crystal	space group	case	theory	remark	surface energy [J/m2]
RhAu₂Zn₃	#123	(110) surface plane, thickness t = 6.4 Å	GAM	doubtful: it includes the strain energy of another functional's geometry	1.02
Sc₃Zr	#187	(11-20) surface plane, thickness t = 8.1 Å	r²SCAN	-	1.39
In₄AlN₃P₂	#160	(11-20) surface plane, thickness t = 5.5 Å	r²SCAN	-	0.67
tetragonal double perovskite Cs₂AgAuCl₆	-	(100) surface plane, thickness t = 14.4 Å	r²SCAN+D3(BJ)+SOC	-	0.26